First-principles data

amorphous HfO2 bearing 6.7 OH groups per square nanometer, intact adsorbed acetylacetone (enol), 0.84 nm⁻² coverage
functional: r2SCAN on r2SCAN+rVV10 geometries
remark: one small patch, and a learned potential made the glass
E_vac(with adsorbate) − E_vac(without adsorbate): -0.46 eV

hydroxylated h-La2O3(0001) with 10.0 OH nm⁻², adsorbed product of the step O-H* + HfCl4 → O-HfCl3* + HCl, 0.83 nm⁻² coverage
functional: r2SCAN on r2SCAN+rVV10 geometries
remark: one of several forms of this termination; the surface is metastable, as it has a lower form; the product may have lower forms
E_vac(with adsorbate) − E_vac(without adsorbate): 1.76 eV

amorphous SiO2 bearing 4.1 OH groups per square nanometer, adsorbed product of the step O-H* + (O)2SiCl2* → (O)3SiCl* + HCl (earlier: SiCl4 binds at O-H and loses Cl as HCl, then the grafted group loses Cl as HCl to another O-H), 0.69 nm⁻² coverage
functional: r2SCAN on r2SCAN+rVV10 geometries
remark: one small patch, and a learned potential made the glass; the surface is metastable, as it has a lower form; the product may have lower forms
E_vac(with adsorbate) − E_vac(without adsorbate): 0.04 eV

H-terminated Si(100)-(2×1) (one H per dimer atom), adsorbed product of the step Si-H* + Si(nPr)(OMe)3 → Si-Si(nPr)(OMe)2* + MeOH, 0.85 nm⁻² coverage
functional: r2SCAN on r2SCAN+rVV10 geometries
remark: the product may have lower forms
E_vac(with adsorbate) − E_vac(without adsorbate): -0.36 eV

amorphous Al2O3 bearing 7.2 OH groups per square nanometer, intact adsorbed 1,3-dimethylimidazol-2-ylidene, 0.90 nm⁻² coverage
functional: r2SCAN on r2SCAN+rVV10 geometries
remark: one small patch, and a learned potential made the glass; the surface is metastable, as it has a lower form
E_vac(with adsorbate) − E_vac(without adsorbate): -1.31 eV

amorphous Si3N4 (NH2: 4.3 nm⁻², NH: 4.3 nm⁻²), adsorbed atomic O, 0.86 nm⁻² coverage
functional: r2SCAN on r2SCAN+rVV10 geometries
remark: one small patch, and a learned potential made the glass; the surface is metastable, as it has a lower form; a bond of the surface opens
E_vac(with adsorbate) − E_vac(without adsorbate): 0.32 eV

bare amorphous InGaZnO4 substrate, reacted ZnMe2 (split into CH3Zn (on O) and CH3 (on In)), 0.86 nm⁻² coverage
functional: r2SCAN on r2SCAN+rVV10 geometries
remark: one small patch, and a learned potential made the glass; other products may be lower
E_vac(with adsorbate) − E_vac(without adsorbate): -0.43 eV

hydroxylated m-ZrO2(-111) slab with 4.5 bridge-bonded OH per nm² of surface, reacted SiMe3Cl (split into C3H9Si (on O) and Cl (on Zr)), 0.75 nm⁻² coverage
functional: r2SCAN on r2SCAN+rVV10 geometries
remark: other products may be lower
E_vac(with adsorbate) − E_vac(without adsorbate): 0.05 eV